Relaxed structures from a DFT study of interstitial H near the interface of SiO2 on the polar faces of 4H-SiC (model 3)

They can include metastable forms and reference structures, such as a clean host or a free molecule. Learned potentials proposed many of the starting structures, and made any amorphous part.

A periodic cell (C91H9O62Si119, charge -1), relaxed in r2SCAN:
281
Lattice="11.0972 0 0 -0.4268 11.089 0 -0.2774 0.1456 26.3739" pbc="T T T"
C 3.249 7.511 0.541
C 4.101 4.511 0.599
C 5.471 9.665 0.642
C 2.324 10.494 0.586
C 7.989 0.806 0.702
C 4.997 1.559 0.69
C 1.975 2.199 0.74
C 10.09 3.011 0.737
C 7.11 3.77 0.676
C 1.12 5.243 0.719
C 9.258 5.977 0.795
C 6.282 6.72 0.754
C 0.257 8.203 0.761
C 10.984 0.063 0.874
C 8.448 8.978 0.859
Si 2.834 5.763 1.235
Si 1.966 8.753 1.211
Si 4.094 10.911 1.19
Si 9.735 1.254 1.323
Si 6.703 2.034 1.311
Si 3.693 2.772 1.266
Si 0.703 3.495 1.281
Si 8.826 4.247 1.321
Si 5.826 4.992 1.295
Si -0.141 6.484 1.345
Si 4.984 7.963 1.275
Si 7.994 7.213 1.357
Si 10.165 9.501 1.427
Si 7.13 10.202 1.375
Si 1.489 0.529 1.475
C 4.133 10.907 3.141
C 6.697 2.042 3.204
C 3.709 2.787 3.177
C 0.729 3.506 3.194
C 8.827 4.251 3.219
C 5.835 4.995 3.189
C 2.859 5.752 3.152
C -0.125 6.475 3.234
C 7.984 7.224 3.24
C 4.981 7.959 3.176
C 2.008 8.709 3.159
C 7.128 10.178 3.247
C 1.596 0.557 3.328
C 9.675 1.309 3.25
C 10.131 9.419 3.314
Si 6.26 0.314 3.824
Si 3.301 1.056 3.838
Si 5.413 3.271 3.82
Si 2.431 4.018 3.804
Si 10.549 4.744 3.835
Si 7.552 5.487 3.834
Si 4.558 6.233 3.808
Si 1.586 6.985 3.812
Si 6.694 8.447 3.839
Si 3.702 9.195 3.804
Si 0.293 1.791 3.867
Si 8.407 2.528 3.852
Si 9.698 7.706 3.88
Si 0.738 9.916 3.892
Si 8.851 10.669 3.875
C 6.275 0.307 5.731
C 3.31 1.056 5.747
C 5.425 3.271 5.722
C 2.442 4.016 5.718
C 10.557 4.747 5.741
C 7.558 5.486 5.735
C 4.569 6.23 5.715
C 1.595 6.974 5.728
C 6.7 8.438 5.739
C 3.717 9.187 5.723
C 0.309 1.796 5.767
C 8.41 2.53 5.752
C 9.699 7.696 5.775
C 0.746 9.915 5.79
C 8.845 10.657 5.772
Si 6.702 2.034 6.347
Si 3.721 2.783 6.349
Si 5.848 4.996 6.341
Si 2.867 5.738 6.349
Si 1.596 0.562 6.38
Si 9.698 1.297 6.37
Si 0.742 3.52 6.366
Si 8.848 4.256 6.352
Si -0.108 6.474 6.369
Si 7.989 7.21 6.363
Si 4.991 7.951 6.351
Si 2.023 8.687 6.381
Si 10.129 9.424 6.393
Si 7.134 10.161 6.361
Si 4.148 10.906 6.36
C 6.708 2.025 8.236
C 3.722 2.779 8.242
C 8.864 4.259 8.24
C 5.852 4.995 8.234
C 1.597 0.56 8.289
C 9.708 1.289 8.256
C 0.752 3.52 8.267
C 2.872 5.734 8.253
C -0.095 6.481 8.271
C 8.002 7.212 8.253
C 4.997 7.943 8.252
C 2.026 8.683 8.286
C 10.138 9.427 8.296
C 7.144 10.149 8.257
C 4.151 10.898 8.256
Si 7.147 3.76 8.832
Si 10.983 0.065 8.921
Si 8 0.789 8.858
Si 4.993 1.542 8.865
Si 2.031 2.288 8.907
Si 10.139 3.011 8.869
Si 4.142 4.496 8.876
Si 1.173 5.245 8.902
Si 9.293 5.988 8.875
Si 6.297 6.722 8.862
Si 3.297 7.447 8.91
Si 0.323 8.203 8.933
Si 8.435 8.925 8.912
Si 5.434 9.665 8.879
Si 2.449 10.408 8.908
C 8 0.774 10.737
C 7.16 3.759 10.701
C 6.314 6.72 10.746
C -0.115 0.069 10.841
C 4.991 1.538 10.758
C 2.042 2.292 10.825
C 10.146 2.997 10.755
C 4.143 4.494 10.777
C 1.175 5.245 10.811
C 9.318 5.989 10.767
C 3.296 7.437 10.831
C 8.453 8.912 10.835
C 5.44 9.654 10.773
C 2.455 10.41 10.814
C 0.336 8.214 10.864
Si 6.719 2.025 11.285
Si 8.88 4.252 11.31
Si 5.873 4.989 11.303
Si 1.606 0.562 11.438
Si 9.666 1.297 11.425
Si 0.738 3.519 11.41
Si 8.023 7.165 11.432
Si 5.021 7.922 11.393
Si 7.152 10.144 11.39
Si 4.173 10.895 11.398
Si 3.758 2.784 11.462
Si 2.872 5.705 11.471
Si -0.085 6.484 11.462
Si 2.05 8.7 11.492
Si 10.15 9.442 11.512
C 6.72 2.002 13.1
C 8.913 4.261 13.137
C 5.864 4.99 13.122
C 1.614 0.592 13.326
C 0.714 3.522 13.296
C 5.034 7.884 13.273
C 7.145 10.117 13.273
C 4.203 10.889 13.293
C 9.618 1.304 13.357
C 3.797 2.787 13.449
C 2.875 5.678 13.44
C -0.053 6.493 13.389
C 8.035 7.116 13.363
C 2.09 8.724 13.439
C 10.164 9.465 13.483
Si 6.338 0.343 13.798
Si 0.246 1.797 13.844
Si 6.749 8.357 13.847
Si 3.369 1.031 13.921
Si 8.29 2.66 13.862
Si 5.654 3.307 13.892
Si 10.523 4.765 13.89
Si 7.543 5.272 13.882
Si 4.644 6.138 13.871
Si 2.394 3.917 14.045
Si 1.664 6.996 14.043
Si 9.723 7.689 14.018
Si 3.865 9.163 13.976
Si 8.788 10.663 14.004
Si 0.818 9.997 14.074
C 7.172 3.736 15.112
O 6.496 0.579 15.419
O 3.436 0.861 15.547
O 0.105 1.855 15.46
O 10.236 4.834 15.527
O 4.883 5.918 15.483
H 9.707 7.654 15.502
O 6.721 8.248 15.474
O 4.242 9.137 15.613
O 8.482 10.664 15.643
O 2.056 3.632 15.683
O 1.813 7.171 15.685
O 1.04 10.243 15.725
H 7.181 3.727 16.198
Si 1.025 2.636 16.528
Si 5.569 8.732 16.505
Si 7.149 11.095 16.485
Si 2.425 0.169 16.603
Si 10.547 4.877 17.111
Si 4.772 6.005 17.087
Si 1.924 6.72 17.236
O 6.315 9.941 17.29
O 1.718 1.44 17.351
O 8.011 1.137 17.541
O 0.006 3.411 17.519
O 0.65 5.834 17.519
O 3.235 5.829 17.505
O 5.253 7.504 17.512
O 5.596 4.822 17.806
O 2.777 10.543 17.811
O 9.367 5.5 18.032
O 1.897 7.832 18.412
Si 7.747 1.606 19.051
O 7.186 3.133 19.052
Si 5.856 4.052 19.212
O 10.578 7.638 19.412
Si 2.667 10.52 19.428
Si 9.68 6.27 19.455
O 4.605 3.118 19.64
Si 0.979 8.208 19.709
O 6.645 0.645 19.763
O 1.239 9.818 19.832
O 9.126 1.474 19.905
O 3.916 9.586 19.889
O 8.237 6.718 20.001
O 3.188 0.909 20.096
O 6.091 5.188 20.335
O 10.432 5.164 20.382
O 5.93 7.846 20.495
Si 3.973 2.153 20.797
Si 6.843 6.546 20.785
Si 4.836 8.909 21.033
O 1.407 7.605 21.159
Si 6.392 0.559 21.377
Si 9.204 1.587 21.53
O 5.16 1.544 21.721
O 3.022 3.044 21.742
O 9.454 3.145 21.849
Si 10.387 4.454 21.84
O 5.617 10.12 21.787
O 3.858 8.107 22.025
O 7.746 1.095 22.08
O 2.841 5.676 22.064
O 10.347 0.705 22.254
Si 2.519 7.248 22.282
O 0.752 4.101 22.397
O 7.175 6.391 22.359
Si 2.35 4.227 22.606
O 9.683 5.503 22.826
O 8.965 9.667 23.389
Si 8.293 5.993 23.451
Si 9.78 11.055 23.713
O 2.072 7.59 23.837
H 3.019 10.646 23.951
O 3.083 0.411 24.208
O 2.72 4.194 24.191
O 8.723 7.282 24.298
Si 8.135 8.755 24.439
O 0.139 10.87 24.391
O 7.73 4.945 24.509
O 6.513 8.632 24.456
O 9.175 0.835 24.6
O 5.279 4.053 24.613
O 4.021 9.09 24.637
O 7.257 2.436 24.663
O 4.13 6.372 24.735
O 6.059 11.105 24.655
Si 3.229 7.698 25.032
Si 3.935 4.789 25.111
Si 7.688 0.994 25.226
Si 6.771 3.854 25.202
Si 5.454 9.68 25.169
Si 1.852 0.351 25.285
O 1.656 1.956 25.69
O 8.5 9.42 25.845
H 4.724 1.727 25.964
H 9.82 3.13 26.011
H 0.791 5.4 25.993
H 6.054 6.858 26.034
H -0.109 8.381 26.04
H 9.003 6.139 26.081

A periodic cell (C91H9O62Si119, charge -1), relaxed in r2SCAN:
281
Lattice="11.0972 0 0 -0.4268 11.089 0 -0.2774 0.1456 26.3739" pbc="T T T"
C 3.249 7.502 0.536
C 4.097 4.503 0.603
C 5.471 9.667 0.632
C 2.329 10.494 0.576
C 7.991 0.805 0.699
C 4.997 1.557 0.696
C 10.091 3.009 0.737
C 7.108 3.768 0.676
C 1.119 5.24 0.72
C 6.282 6.718 0.749
C 1.972 2.201 0.751
C 9.257 5.974 0.792
C 0.257 8.201 0.757
C 10.986 0.059 0.871
C 8.449 8.976 0.857
Si 2.833 5.761 1.236
Si 1.969 8.748 1.2
Si 4.099 10.907 1.186
Si 9.736 1.251 1.321
Si 6.705 2.032 1.312
Si 3.693 2.769 1.273
Si 0.701 3.495 1.288
Si 8.825 4.244 1.319
Si 5.824 4.99 1.294
Si -0.141 6.482 1.343
Si 4.983 7.963 1.266
Si 7.993 7.211 1.352
Si 10.166 9.498 1.425
Si 7.128 10.2 1.368
Si 1.489 0.526 1.474
C 4.133 10.904 3.139
C 9.676 1.306 3.249
C 6.697 2.039 3.204
C 3.709 2.783 3.181
C 0.728 3.505 3.198
C 8.827 4.249 3.217
C 5.835 4.992 3.188
C 2.859 5.749 3.152
C -0.126 6.472 3.232
C 7.984 7.221 3.236
C 4.981 7.957 3.17
C 2.008 8.707 3.153
C 7.128 10.175 3.242
C 1.596 0.553 3.327
C 10.132 9.416 3.312
Si 6.26 0.31 3.821
Si 3.301 1.052 3.838
Si 5.414 3.269 3.82
Si 2.431 4.016 3.806
Si 10.548 4.743 3.835
Si 7.552 5.485 3.832
Si 4.558 6.232 3.805
Si 1.586 6.983 3.809
Si 6.693 8.445 3.835
Si 3.703 9.191 3.8
Si 0.293 1.788 3.867
Si 8.408 2.525 3.851
Si 9.697 7.704 3.877
Si 0.738 9.912 3.889
Si 8.85 10.666 3.872
C 6.275 0.304 5.729
C 3.309 1.052 5.746
C 5.425 3.268 5.722
C 2.442 4.013 5.719
C 10.557 4.745 5.741
C 7.558 5.483 5.734
C 4.569 6.227 5.713
C 1.595 6.971 5.726
C 6.7 8.436 5.736
C 3.717 9.184 5.72
C 0.309 1.792 5.766
C 8.411 2.527 5.751
C 9.698 7.693 5.773
C 0.746 9.911 5.788
C 8.844 10.654 5.77
Si 6.702 2.03 6.346
Si 3.721 2.779 6.348
Si 5.847 4.994 6.34
Si 2.867 5.736 6.348
Si 4.991 7.948 6.348
Si 1.596 0.558 6.378
Si 9.698 1.293 6.368
Si 0.742 3.517 6.365
Si 8.847 4.253 6.351
Si -0.108 6.472 6.367
Si 7.988 7.207 6.361
Si 2.022 8.684 6.379
Si 10.129 9.421 6.391
Si 7.134 10.158 6.359
Si 4.148 10.902 6.358
C 6.708 2.022 8.234
C 3.721 2.775 8.242
C 8.863 4.255 8.239
C 5.852 4.991 8.233
C 4.997 7.94 8.25
C 1.596 0.556 8.287
C 9.708 1.285 8.255
C 0.751 3.516 8.266
C 2.871 5.731 8.252
C -0.096 6.478 8.269
C 8.002 7.208 8.251
C 2.026 8.68 8.284
C 10.137 9.424 8.294
C 7.143 10.146 8.256
C 4.15 10.894 8.254
Si 7.147 3.757 8.83
Si 10.982 0.061 8.919
Si 8 0.786 8.857
Si 4.992 1.538 8.864
Si 2.03 2.284 8.906
Si 10.139 3.007 8.868
Si 4.141 4.493 8.874
Si 1.172 5.241 8.901
Si 9.293 5.985 8.873
Si 6.296 6.718 8.861
Si 3.296 7.443 8.908
Si 0.322 8.2 8.932
Si 8.434 8.922 8.911
Si 5.433 9.662 8.877
Si 2.449 10.405 8.906
C 7.999 0.771 10.736
C 7.159 3.755 10.7
C 6.313 6.717 10.745
C 10.981 0.066 10.84
C 4.99 1.534 10.756
C 2.041 2.288 10.823
C 10.145 2.994 10.754
C 4.142 4.49 10.775
C 1.174 5.242 10.81
C 9.316 5.986 10.765
C 3.296 7.434 10.829
C 8.452 8.909 10.834
C 5.439 9.65 10.771
C 2.454 10.406 10.812
C 0.335 8.211 10.863
Si 6.718 2.021 11.284
Si 8.879 4.248 11.308
Si 5.872 4.986 11.302
Si 1.605 0.559 11.436
Si 9.665 1.293 11.424
Si 0.737 3.515 11.408
Si 8.022 7.161 11.43
Si 5.02 7.919 11.391
Si 7.151 10.14 11.389
Si 4.171 10.891 11.396
Si 3.757 2.78 11.46
Si 2.871 5.702 11.469
Si -0.086 6.48 11.46
Si 2.048 8.697 11.49
Si 10.149 9.439 11.511
C 6.719 1.998 13.099
C 8.912 4.258 13.136
C 5.863 4.986 13.121
C 1.613 0.588 13.325
C 0.713 3.518 13.295
C 5.033 7.88 13.272
C 7.144 10.113 13.272
C 4.201 10.884 13.29
C 9.617 1.3 13.357
C 3.796 2.783 13.448
C 2.874 5.675 13.438
C -0.054 6.489 13.388
C 8.033 7.113 13.362
C 2.088 8.72 13.437
C 10.162 9.462 13.483
Si 6.335 0.339 13.796
Si 0.245 1.793 13.843
Si 6.747 8.353 13.846
Si 3.368 1.027 13.919
Si 8.289 2.656 13.861
Si 5.653 3.303 13.891
Si 10.522 4.761 13.888
Si 7.542 5.269 13.88
Si 4.643 6.134 13.869
Si 2.394 3.913 14.043
Si 1.662 6.992 14.04
Si 9.722 7.684 14.017
Si 3.863 9.159 13.974
Si 8.786 10.66 14.005
Si 0.816 9.993 14.073
C 7.171 3.732 15.111
O 6.488 0.574 15.417
O 3.436 0.855 15.546
O 0.105 1.851 15.46
O 10.237 4.828 15.526
O 4.882 5.911 15.482
H 9.705 7.649 15.501
O 6.718 8.245 15.473
O 4.238 9.132 15.611
O 8.477 10.665 15.645
O 2.058 3.628 15.681
O 1.811 7.168 15.682
O 1.04 10.238 15.724
H 7.18 3.723 16.196
Si 1.027 2.631 16.526
Si 5.565 8.726 16.503
Si 7.14 11.092 16.484
Si 2.426 0.163 16.601
Si 10.548 4.871 17.11
Si 4.767 6.001 17.084
Si 1.921 6.718 17.233
O 1.72 1.434 17.35
O 6.309 9.936 17.289
O 7.99 1.135 17.544
O 0.012 3.407 17.52
O 0.647 5.833 17.518
O 3.23 5.824 17.503
O 5.249 7.498 17.51
O 5.587 4.816 17.809
O 2.777 10.537 17.811
O 9.368 5.489 18.034
O 1.898 7.831 18.408
Si 7.727 1.6 19.054
O 7.17 3.128 19.06
Si 5.85 4.059 19.22
O 10.58 7.633 19.408
Si 2.661 10.514 19.427
Si 9.678 6.269 19.452
O 4.591 3.135 19.664
Si 0.981 8.201 19.708
O 6.618 0.648 19.77
O 1.233 9.813 19.83
O 9.106 1.459 19.903
O 3.906 9.586 19.902
O 8.234 6.724 19.983
O 3.179 0.91 20.087
O 6.091 5.197 20.336
O 10.421 5.17 20.395
O 5.935 7.857 20.474
Si 3.964 2.146 20.794
Si 6.844 6.559 20.774
Si 4.832 8.899 21.036
O 1.414 7.594 21.153
Si 6.379 0.546 21.386
Si 9.19 1.581 21.528
O 5.134 1.523 21.735
O 3.005 2.99 21.785
O 9.434 3.14 21.835
Si 10.369 4.447 21.844
O 5.616 10.107 21.792
O 2.832 5.648 22.048
O 3.873 8.062 22.012
O 7.733 1.09 22.082
O 10.345 0.712 22.247
O 7.182 6.413 22.346
Si 2.522 7.227 22.278
O 0.736 4.082 22.395
Si 2.332 4.216 22.608
O 9.665 5.478 22.849
O 9.003 9.666 23.393
Si 8.279 6.002 23.453
H 3.216 1.114 23.66
Si 9.799 11.064 23.711
O 2.078 7.549 23.832
O 2.708 4.169 24.191
O 3.163 0.375 24.273
O 8.731 7.286 24.293
O 6.533 8.658 24.442
Si 8.152 8.765 24.436
O 0.176 10.911 24.363
O 7.67 4.977 24.508
O 9.185 0.829 24.6
O 5.254 3.993 24.624
O 4.044 9.038 24.638
O 7.291 2.448 24.659
O 4.131 6.338 24.731
O 6.056 11.12 24.651
Si 3.239 7.677 25.024
Si 3.925 4.764 25.116
Si 5.442 9.686 25.147
Si 7.694 0.994 25.222
Si 6.76 3.848 25.203
Si 1.875 0.361 25.291
O 1.638 1.965 25.701
O 8.518 9.419 25.847
H 4.73 1.725 25.971
H 9.825 3.129 26.012
H 0.79 5.395 25.994
H 6.054 6.856 26.029
H -0.112 8.376 26.037
H 9.003 6.136 26.077

A periodic cell (C91H9O62Si119, charge +1), relaxed in r2SCAN:
281
Lattice="11.0972 0 0 -0.4268 11.089 0 -0.2774 0.1456 26.3739" pbc="T T T"
C 3.223 7.523 0.529
C 4.075 4.524 0.59
C 5.437 9.679 0.644
C 2.293 10.502 0.572
C 7.936 0.818 0.696
C 4.961 1.57 0.678
C 1.95 2.215 0.738
C 10.066 3.039 0.715
C 7.082 3.783 0.666
C 1.098 5.252 0.706
C 6.247 6.727 0.747
C 9.232 5.992 0.784
C 0.236 8.21 0.753
C 8.403 8.976 0.861
C 10.914 0.077 1.14
Si 2.814 5.774 1.231
Si 1.953 8.747 1.216
Si 4.084 10.925 1.199
Si 9.604 1.346 1.31
Si 6.656 2.061 1.308
Si 3.68 2.801 1.262
Si 0.681 3.517 1.286
Si 8.786 4.273 1.314
Si 5.795 5.002 1.292
Si -0.167 6.476 1.343
Si 4.955 7.969 1.276
Si 7.949 7.203 1.353
Si 7.088 10.208 1.38
Si 1.569 0.568 1.504
Si 10.095 9.389 1.473
C 2.838 5.759 3.144
C 4.111 10.913 3.136
C 9.682 1.289 3.24
C 6.673 2.046 3.194
C 3.687 2.792 3.169
C 0.71 3.511 3.186
C 8.808 4.256 3.206
C 5.813 5 3.183
C -0.144 6.477 3.225
C 7.961 7.227 3.233
C 4.959 7.964 3.171
C 1.988 8.715 3.153
C 7.107 10.181 3.242
C 1.566 0.552 3.341
C 10.119 9.431 3.336
Si 6.239 0.319 3.832
Si 3.302 1.068 3.849
Si 8.371 2.548 3.843
Si 5.392 3.283 3.827
Si 2.415 4.03 3.811
Si 10.529 4.749 3.841
Si 7.525 5.49 3.84
Si 4.537 6.238 3.814
Si 1.57 6.984 3.82
Si 6.668 8.447 3.848
Si 3.687 9.196 3.814
Si 0.286 1.812 3.884
Si 9.671 7.682 3.891
Si 0.734 9.905 3.919
Si 8.814 10.66 3.894
C 6.255 0.308 5.725
C 3.287 1.058 5.742
C 8.402 2.524 5.732
C 5.408 3.273 5.717
C 2.425 4.021 5.713
C 10.542 4.752 5.734
C 7.542 5.487 5.73
C 4.552 6.232 5.711
C 1.579 6.978 5.724
C 6.682 8.441 5.736
C 3.699 9.189 5.72
C 0.293 1.799 5.765
C 9.682 7.703 5.771
C 0.729 9.917 5.795
C 8.827 10.659 5.772
Si 1.581 0.565 6.398
Si 9.683 1.298 6.382
Si 6.682 2.032 6.35
Si 3.704 2.79 6.358
Si 0.729 3.529 6.377
Si 8.835 4.261 6.355
Si 5.83 5 6.35
Si 2.853 5.742 6.359
Si -0.119 6.477 6.378
Si 7.967 7.211 6.372
Si 4.973 7.951 6.361
Si 2.01 8.686 6.396
Si 10.112 9.425 6.41
Si 7.111 10.161 6.373
Si 4.13 10.904 6.37
C 6.697 2.027 8.227
C 3.707 2.78 8.239
C 8.849 4.257 8.232
C 5.837 4.997 8.231
C 7.988 7.213 8.25
C 4.982 7.945 8.25
C 1.582 0.562 8.289
C 9.694 1.29 8.254
C 0.738 3.522 8.263
C 2.857 5.736 8.251
C -0.111 6.484 8.268
C 2.012 8.685 8.286
C 10.122 9.429 8.297
C 7.129 10.151 8.255
C 4.135 10.901 8.252
Si 7.133 3.763 8.836
Si 10.968 0.066 8.933
Si 7.985 0.791 8.865
Si 4.978 1.544 8.871
Si 2.018 2.291 8.918
Si 10.126 3.013 8.877
Si 4.128 4.499 8.883
Si 1.16 5.248 8.911
Si 9.279 5.99 8.881
Si 6.281 6.723 8.87
Si 3.283 7.448 8.921
Si 0.309 8.205 8.945
Si 8.419 8.926 8.923
Si 5.418 9.666 8.887
Si 2.436 10.41 8.919
C 7.988 0.776 10.736
C 7.147 3.76 10.698
C 6.301 6.722 10.745
C 10.969 0.071 10.841
C 4.979 1.54 10.755
C 2.029 2.294 10.824
C 10.133 2.999 10.753
C 4.13 4.495 10.775
C 1.162 5.247 10.81
C 9.304 5.99 10.764
C 3.284 7.439 10.831
C 8.44 8.914 10.835
C 5.427 9.656 10.772
C 2.443 10.412 10.814
C 0.323 8.216 10.864
Si 6.707 2.027 11.292
Si 8.867 4.254 11.316
Si 5.86 4.991 11.309
Si 1.594 0.565 11.446
Si 9.653 1.299 11.434
Si 0.726 3.521 11.417
Si 8.01 7.166 11.44
Si 5.008 7.924 11.401
Si 7.139 10.146 11.399
Si 4.162 10.898 11.407
Si 3.746 2.786 11.47
Si 2.86 5.707 11.481
Si -0.098 6.485 11.469
Si 2.038 8.702 11.502
Si 10.138 9.444 11.521
C 6.709 2.004 13.101
C 8.902 4.263 13.138
C 5.853 4.992 13.123
C 1.603 0.595 13.328
C 0.703 3.524 13.296
C 5.023 7.885 13.276
C 7.135 10.119 13.274
C 4.193 10.891 13.296
C 9.606 1.305 13.358
C 3.786 2.789 13.448
C 2.864 5.679 13.44
C -0.064 6.495 13.388
C 8.023 7.118 13.363
C 2.079 8.726 13.44
C 10.154 9.467 13.482
Si 6.329 0.346 13.808
Si 0.234 1.8 13.85
Si 3.358 1.034 13.926
Si 8.279 2.662 13.867
Si 5.643 3.309 13.897
Si 10.512 4.768 13.895
Si 7.532 5.274 13.886
Si 4.634 6.139 13.88
Si 6.737 8.359 13.853
Si 2.382 3.918 14.05
Si 1.654 6.997 14.047
Si 9.712 7.69 14.022
Si 3.855 9.165 13.984
Si 8.778 10.664 14.01
Si 0.808 9.999 14.081
C 7.161 3.738 15.114
O 6.498 0.588 15.425
O 3.427 0.866 15.549
O 0.092 1.858 15.463
O 10.227 4.841 15.528
O 4.878 5.913 15.488
H 9.696 7.657 15.505
O 6.711 8.251 15.477
O 4.234 9.14 15.616
O 8.476 10.662 15.645
O 2.044 3.634 15.682
O 1.807 7.168 15.684
O 1.035 10.245 15.726
H 7.17 3.73 16.2
Si 1.012 2.639 16.533
Si 5.56 8.734 16.511
Si 7.147 11.095 16.494
Si 2.417 0.174 16.608
Si 10.539 4.883 17.113
Si 4.768 6.004 17.094
Si 1.92 6.719 17.238
O 6.306 9.944 17.294
O 1.707 1.442 17.354
O -0.006 3.416 17.522
O 0.642 5.84 17.525
O 3.23 5.826 17.508
O 5.244 7.505 17.516
O 8.022 1.128 17.556
O 5.6 4.829 17.821
O 2.775 10.554 17.816
O 9.358 5.507 18.034
O 1.898 7.84 18.407
Si 7.761 1.605 19.061
O 7.198 3.13 19.064
Si 5.87 4.055 19.221
Si 9.671 6.289 19.446
O 10.574 7.652 19.406
Si 2.666 10.531 19.43
O 4.62 3.121 19.659
Si 0.975 8.218 19.696
O 6.666 0.642 19.787
O 1.242 9.825 19.841
O 9.136 1.473 19.933
O 3.917 9.601 19.898
O 8.232 6.747 19.996
O 3.193 0.914 20.115
O 6.113 5.184 20.355
O 10.407 5.186 20.395
O 5.913 7.845 20.5
Si 3.988 2.154 20.806
Si 6.844 6.558 20.778
Si 4.831 8.916 21.034
O 1.398 7.605 21.15
Si 6.403 0.553 21.392
Si 9.203 1.604 21.549
O 5.172 1.54 21.74
O 3.038 3.041 21.766
Si 10.377 4.467 21.84
O 5.618 10.116 21.811
O 9.433 3.162 21.872
O 3.848 8.124 22.039
O 7.764 1.071 22.12
O 2.842 5.683 22.081
O 10.364 0.761 22.326
Si 2.51 7.256 22.264
O 0.746 4.098 22.386
O 7.189 6.431 22.36
Si 2.341 4.229 22.594
O 9.692 5.5 22.865
Si 8.298 6.016 23.445
O 8.962 9.705 23.42
Si 9.767 11.087 23.749
O 2.058 7.603 23.831
H 3.023 10.68 23.848
O 3.066 0.424 24.145
O 2.689 4.197 24.198
O 8.739 7.301 24.31
O 7.699 4.995 24.523
O 6.538 8.656 24.533
Si 8.155 8.769 24.46
O 5.252 4.047 24.612
O 4.013 9.104 24.638
O 0.079 10.874 24.555
O 9.19 0.837 24.711
O 7.269 2.469 24.653
O 4.123 6.382 24.74
O 6.036 11.126 24.66
Si 3.214 7.705 25.008
Si 3.91 4.797 25.092
Si 7.655 1.021 25.21
Si 6.751 3.884 25.182
Si 5.438 9.695 25.171
Si 1.895 0.354 25.256
O 1.595 1.929 25.703
O 8.572 9.432 25.876
H 4.7 1.742 25.953
H 9.787 3.168 25.99
H 0.77 5.404 25.98
H 6.021 6.863 26.027
H -0.137 8.384 26.035
H 8.974 6.152 26.069
